With r2SCAN+rVV10 with HSE06 band edges, we obtain for a film of NaInSe2(11-20) (R-3m) on tin dioxide (100) (P42/mnm) a valence band discontinuity ΔEv (positive if higher in NaInSe2) of 2.25 eV and a conduction band discontinuity ΔEc (positive if higher in NaInSe2) of 1.18 eV. Calculations on NdGa2(10-11) (P6/mmm) deposited on YGa2(10-11) (P6/mmm) with r2SCAN+rVV10 yield a work of separation W_sep of 2.57 J m-2, a shortest interatomic distance across the interface of 2.41 angstrom and a work function difference (NdGa2 minus YGa2) of -0.247 eV. Calculations on Fm-3m Rh(110) on Pnma CaTiO3(100) with r2SCAN+rVV10 yield a shortest interatomic distance across the interface of 2.03 angstrom and a potential step due to the interface dipole of 0.355 eV. Calculations on Au3Pa in Fm-3m, #225 with r2SCAN yield a density of 16.68 g/cc, an energy relative to competing phases of 44 meV atom⁻¹, an atomisation energy per atom of 4.57 eV/atom and an electronic DOS g(EF) of 1.26 per eV per atom. With r2SCAN+rVV10 with HSE06 band edges, we obtain for a film of magnesium tetraboride (001) (Pnma) on beryllium oxide (10-10) (P63mc) a valence band discontinuity ΔEv (positive if higher in MgB4) of 4.85 eV and a conduction band discontinuity ΔEc (positive if higher in MgB4) of -4.07 eV. With r2SCAN+rVV10, we obtain for scandium monoselenide (100) (Fm-3m) deposited on calcium orthogermanate (100) (Pnma), fit 2 a shortest interatomic distance across the interface of 2.10 angstrom and a potential step due to the interface dipole of 2.45 eV. Calculations on a BaPd(010) (Cmcm) contact to strontium yttrium oxide (001) (Pnma) with r2SCAN+rVV10 with HSE06 band edges (remark: this method failed a lab check: a barrier's change between two metals on one substrate) yield an electron barrier height of 0.953 eV and a hole barrier height of 4.35 eV. With r2SCAN+rVV10 with HSE06 band edges, we obtain for Fm-3m BaO(100) on P-3m1 Nd2O3(0001) (remark: 4f levels left out) a valence band discontinuity ΔEv (positive if higher in BaO) of 0.971 eV and a conduction band discontinuity ΔEc (positive if higher in BaO) of -1.07 eV. Calculations on silicon diselenide (010) (Ibam) deposited on zinc diselenide (110) (Pa-3) with r2SCAN+rVV10 yield a work of separation W_sep of 0.237 J m-2, a shortest interatomic distance across the interface of 3.08 angstrom and a potential step due to the interface dipole of -0.319 eV. With r2SCAN+rVV10 with HSE06 band edges, we obtain for a platinum(100) (Fm-3m) contact to cadmium sulfide (10-10) (P63mc), fit 4 (remark: this method failed a lab check: a barrier's change between two metals on one substrate) an electron barrier height of 0.415 eV and a hole barrier height of 1.78 eV. When Pt on CdS is measured, the Schottky barrier for electrons is 1.1 eV (300 K, n-type, chemically prepared surface, photoelectric). Calculations on scandium monosilicide (010) (Cmcm) deposited on chromia(10-11) (R-3c) with r2SCAN+rVV10 (remark: this method failed a lab check: work of separation) yield a work of separation W_sep of 2.24 J m-2. Calculations on the (114) surface of Fe5SiB2 in I4/mcm with r2SCAN yield a surface energy σ of 2.48 J m-2. With r2SCAN with HSE06 band edges, we obtain for molybdenum disilicide on a silicon(111) substrate, with Sb segregation (remark: this method failed a lab check: a barrier's change on adding atoms) an electron barrier height of 0.469 eV and a hole barrier height of 0.650 eV. With r2SCAN+rVV10, we obtain for SmRh(110) (Pm-3m) deposited on thallium bismuth telluride (10-14) (R-3m) (remark: this method failed a lab check: work of separation) a work of separation W_sep of 1.68 J m-2. With r2SCAN+rVV10, we obtain for titanium carbide (100) (Fm-3m) deposited on cadmium selenide (10-10) (P63mc) a shortest interatomic distance across the interface of 1.99 angstrom and a potential step due to the interface dipole of -0.259 eV. With r2SCAN, we obtain for Fe3C-type Pt3Si an average volume per atom of 14.8 A^3/atom.